Computed values

Compound & Space group & System & Method & Remark & Result \\
\hline
ZrSeS$_{2}$ & No. 11 & - & TASK & - & theoretical offset of the lowest direct gap above the band gap from the TASK meta-GGA 0.06 eV \\
MoO$_{3}$ (molybdic oxide) & No. 157 & - & G0W0 from r²SCAN, before the exciton & - & one-shot GW bandgap before subtracting the exciton binding energy 3.85 eV \\
Mo$_{2}$ZrScC$_{4}$ & No. 164 & - & DFT (PBEsol) & - & bulk modulus B$_{0}$ 279 GPa \\
V$_{2}$TiO$_{7}$ & No. 148 & - & r²SCAN+U+rVV10 & - & E$_{form}$ -2.57 eV/atom \\
CuPSe & No. 62 & - & r2SCAN meta-GGA & - & magnetization M 0.00 μB/atom \\
(116)-oriented Al$_{4}$CuSc surface & No. 139 & - & r2SCAN meta-GGA & - & work function φ 4.33 eV \\
TiBeCu$_{2}$Se$_{4}$ & No. 111 & - & a fit to the RPA's screening (on r²SCAN's bands) & - & inverse screening length μ 1.25 Å⁻¹ \\
defect chalcopyrite cadmium gallium telluride & No. 82 & - & DD-RSH-CAM with spin-orbit coupling & - & theoretical E$_{g}$^dir − E$_{g}$ (DD-RSH-CAM) 0.07 eV \\
BaSnGeSbAs & P42 & temperature: 300, bands: hse06, carriers: electrons, doping: 19 & perturbation theory (r²SCAN) & - & electronic dielectric constant supplied to AMSET 14.0 \\
monoclinic zinc diarsenide & - & wavelength: 850, thickness: 600, diameter: 5, bias: 1.2, gap: HSE06, bands: hse06 & AMSET (on HSE06's bands) & - & μ$_{n}$ (photodiode) 1060.5 cm2/V·s; photodiode hole mobility μ$_{h}$ 318.4 cm2/V·s \\
ScHoS$_{3}$ & No. 62 & - & G0W0 from r²SCAN & 4f levels left out & minimum over k of E$_{c}$(k) − E$_{v}$(k) in r2SCAN-based G0W0 3.44 eV; offset of the smallest direct gap above the band gap in G0W0 starting from r2SCAN 0.24 eV \\
Co$_{3}$Ni$_{2}$O$_{9}$ & No. 2 & - & r2SCAN meta-GGA & - & bulk modulus B$_{0}$ 223 GPa \\
PrFeN2 & Cmcm & - & r2SCAN meta-GGA & 4f levels left out & theoretical band-gap energy 0.13 eV \\
Sr4Sb2Se & Cc & - & r²SCAN+rVV10 & - & shear modulus G 22 GPa; E 54 GPa \\
RbBa2HfO4F & I4/mcm & (100) surface & r2SCAN meta-GGA & - & γ$_{surf}$ 0.65 J m-2 \\
Sr$_{2}$AlNbO$_{6}$ (strontium aluminum niobate) & No. 225 & - & r2SCAN meta-GGA & - & bulk modulus B$_{0}$ 185 GPa \\
Ga$_{3}$ZnCdAs$_{3}$S$_{2}$ & No. 8 & - & HSEsol & - & theoretical lowest direct bandgap 1.51 eV; ρ 5.08 g/cm^3; energy above the lowest-energy combination of other phases 25 meV per atom \\
C$_{16}$H$_{20}$B$_{2}$N$_{2}$ & No. 2 & - & r²SCAN+D4 & - & ρ 1.17 g/cm^3; energy above the lowest-energy combination of other phases 307 meV per atom \\
IrCuTe$_{2}$ & No. 164 & - & DFT (PBEsol) & - & E$_{form}$ -0.09 eV/atom \\
LaY7O12 & C2/c & - & HSE06 hybrid DFT & - & static relative permittivity 13.5 \\
ZnSiO$_{3}$ (zinc metasilicate) & No. 161 & - & r2SCAN meta-GGA & - & static relative permittivity 24.1 \\
Zr$_{3}$B$_{4}$S & No. 166 & - & r2SCAN meta-GGA & - & phonon-limited resistivity at 300 K along the most conductive direction (r2SCAN) 10.28 μΩ cm \\
WSb$_{2}$O$_{6}$ & No. 42 & - & Meep, on r²SCAN with the gap of HSE06 & - & flat-lens zone efficiency at λ = 532 nm 46 % \\
Al$_{3}$ZnPd$_{4}$ & No. 139 & - & r2SCAN meta-GGA & - & E$_{form}$ -0.82 eV/atom \\